| Crystal | Space group | System | Functional | Remark | Directional harmonic mean hole mass ⟨1/mh*⟩⁻¹ [mₑ] |
|---|---|---|---|---|---|
| AlGaAsP | Pmm2, #25 | 1 + 1 superlattice | GLLB-SC | - | 0.261 |
| Na2BiSbS3Te | Cm | 3 + 3 superlattice | PBE | - | 0.971 |
| ZrBr₄ (zirconium tetrabromide) | P2/c, #13 | - | LDA | doubtful | 0.968 |
| SnCsIClBr | Pmmm, #47 | 1 + 1 superlattice | r²SCAN | - | 0.062 |